According to HSE06 ΔSCF on r2SCAN+rVV10 geometries, an O atom (bonded to C, and to Hf of the surface; accepting an H bond from O) of intact adsorbed hexafluoroacetylacetone (enol) on amine-functionalized monoclinic HfO₂(001) bearing 3.8 bridging NH₂ and 3.8 bridging OH groups per square nanometer (adsorbate coverage of 0.95 per nm²) (remark: not checked against measurements; the surface is metastable, as it has a lower form; at best metastable, as a reacted form is lower; a bond of the surface opens) has a core-level O 1s binding-energy shift (relative to O bonded to C in gaseous Hhfac) of -3.51 eV. At the HSE06 ΔSCF level, an O atom (bonded to 3 Hf at 2.04 to 2.11 Å; 2.5 Å from the defect's centre; 3.8 Å into the amorphous HfO2 from the interface) at an O vacancy (charge +1; spin moment 1 μB; 3.2 Å into the amorphous HfO2 from the interface) in a stack of HfO₂/Si(001) (remark: atoms' shifts narrowly missed their lab check; one small model of the interface; the mean of any spin-split line) shows a core-level O 1s binding-energy shift (relative to the mean line inside the amorphous HfO2 without the defect) of 0.76 eV. At the HSE06 ΔSCF on r2SCAN geometries level, an O atom (of a hydroxyl; neighbours Ga at 1.87 Å (which has 4 O), Ga at 2.00 Å (5 O); H at 0.982 Å; 0.98 Å from the defect) at interstitial H (charge -1; as a hydroxyl; nearest metals Ga at 2.3 Å, Ga at 2.4 Å, Ga at 2.6 Å, Ga at 3.0 Å and In at 3.3 Å) in amorphous In-Ga oxide (In:Ga = 1:2) (remark: a learned potential made the glass; metals trap two of the electrons, and in HSE06 such forms are almost never as stable as charge +1; without the cell's charged background, about 0.2 eV higher per unit of positive charge) shows a core-level O 1s binding-energy shift (relative to its element's mean in the defect-free film) of 1.32 eV. At the PBEsol ΔSCF on HSE06 geometries level, an O atom (bonded to 2 Si at 1.61 to 1.62 Å with an angle of 138°; 2.2 Å from the defect's centre; 1.8 Å into the amorphous SiO2 from the interface) at a Si dangling bond (backed by two O and one Si) with added Cl (charge 0; 1.8 Å into the amorphous SiO2 from the interface) in a stack of SiO₂/Si(110) (remark: atoms' shifts narrowly missed their lab check; one small model of the interface) shows a core-level O 1s binding-energy shift (relative to the same atom without the defect) of 0.16 eV, an initial-state part of the O 1s shift (relative to the same atom without the defect) of 0.19 eV and a final-state (screening) part of the O 1s shift (relative to the same atom without the defect) of -0.03 eV. At the r2SCAN ΔSCF level, an O atom (neighbours In at 2.04 Å (which has 6 O), In at 2.07 Å (5 O), In at 2.12 Å (6 O); 2.58 Å from the defect) at an O vacancy (charge 0; the missing O was bonded to 3 In and 1 Ga; nearest metals Ga at 1.6 Å, In at 2.0 Å, In at 2.6 Å, In at 2.6 Å and In at 3.6 Å) in non-crystalline In–Ga–Zn oxide with [In]:[Ga]:[Zn] = 3:2:1 (remark: not checked against measurements; a learned potential made the glass) shows a core-level O 1s binding-energy shift (relative to its element's mean in the defect-free film) of -0.24 eV. At the LAK ΔSCF on r2SCAN geometries level, a hydroxyl's O at interstitial H (charge -1; with two electrons trapped on metals) in amorphous In-Ga-Zn oxide (In:Ga:Zn = 1:3:6) (remark: a learned potential made the glass; without the cell's charged background, about 0.2 eV higher per unit of positive charge; some sites may ionize in a larger cell; some sites include a lasting rearrangement of the glass; most sites are probably less stable than at charge +1) shows a core-level O 1s binding-energy shift (relative to its element's mean in the defect-free film, mean over the 4 sites where it's bonded to 2 Zn) of 0.55 eV and a core-level O 1s binding-energy shift (relative to its element's mean in the defect-free film, mean over the 4 sites where it's bonded to 3 Zn) of 0.99 eV. At the HSE06 ΔSCF on HSE06+D3(BJ) geometries level, an O atom (bonded to 3 Hf at 2.03 to 2.19 Å; 4.4 Å from the defect's centre; 6.6 Å into the amorphous HfO2 from the interface) at an O vacancy (charge +2; 5.1 Å into the amorphous HfO2 from the interface) in a stack of amorphous HfO2 on monolayer MoS2 (remark: atoms' shifts narrowly missed their lab check; one small model of the interface; includes a wider rearrangement of the stack) shows a core-level O 1s binding-energy shift (relative to the mean line inside the amorphous HfO2 without the defect) of 0.44 eV. At the PBEsol ΔSCF on HSE06 geometries level, an O atom (bonded to 1 H at 1.00 Å, 1 Si at 1.70 Å and 1 Hf at 2.26 Å; bonded to the added H; at the SiO2/HfO2 interface nearest the channel's lower face) at interstitial H (charge +1; 0.2 Å into the amorphous SiO2 from the SiO2/HfO2 interface nearest the channel's lower face) in a stack of HfO2/SiO2 on Si(110) (remark: atoms' shifts narrowly missed their lab check; one small model of the interface) shows a core-level O 1s binding-energy shift (relative to the mean line inside the amorphous SiO2 on the channel's upper face without the defect) of 1.21 eV, an initial-state part of the O 1s shift (relative to the mean line inside the amorphous SiO2 on the channel's upper face without the defect) of 1.16 eV and a final-state (screening) part of the O 1s shift (relative to the mean line inside the amorphous SiO2 on the channel's upper face without the defect) of 0.05 eV. According to HSE06 ΔSCF on r2SCAN geometries, an O atom (neighbours In at 2.04 Å (which has 4 O), In at 2.07 Å (5 O), In at 2.13 Å (5 O); 2.83 Å from the defect) at an O vacancy (charge +2; the missing O was bonded to 3 In; nearest metals In at 2.3 Å, In at 2.4 Å, In at 3.3 Å, In at 3.4 Å and In at 4.0 Å) in amorphous In₂O₃ (remark: not checked against measurements; a learned potential made the glass; includes a lasting rearrangement of the glass; without the cell's charged background, about 0.2 eV higher per unit of positive charge) has a core-level O 1s binding-energy shift (relative to its element's mean in the defect-free film) of 0.60 eV. At the PBEsol ΔSCF on r2SCAN geometries level, a H–Zr defect pair (Hᵢ–Zr_La) in A-type La₂O₃ (charge 0, on the O site with 4 La at 2.37 to 2.45 Å, atom: O with 1 Zr at 2.20 Å and 5 La at 2.62 to 3.24 Å, 2.2 Å from the defect) (remark: such values missed their lab check) shows a core-level O 1s binding-energy shift (relative to the same site in the perfect crystal) of 0.40 eV and a core-level O 1s binding-energy shift (relative to the mean over O's sites in the perfect crystal) of 0.14 eV. At the PBEsol ΔSCF on r2SCAN+rVV10 geometries level, an O atom (in CH2O; bonded to C, and to 2 Al of the surface) of the adsorbed product of the step OMe* → H2C=O* + H* (earlier: OMe is adsorbed alone) on bare (111)-oriented aluminum surface (adsorbate coverage of 0.91 per nm²) (remark: not checked against measurements; the product may have lower forms) shows a core-level O 1s binding-energy shift (relative to O bonded to H and C in gaseous MeOH, after adding the adsorbate-free surface's work function) of -3.03 eV. At the HSE06 ΔSCF on r2SCAN geometries level, an O atom (neighbours Zn at 1.91 Å (which has 4 O), In at 2.09 Å (6 O), In at 2.10 Å (6 O)) in amorphous In-Zn-O with In:Zn = 1:2 (non-defective cell, melt-quench realization 5) (remark: not checked against measurements; a learned potential made the glass) shows a core-level O 1s binding-energy shift (relative to its element's mean in the defect-free film) of -0.37 eV.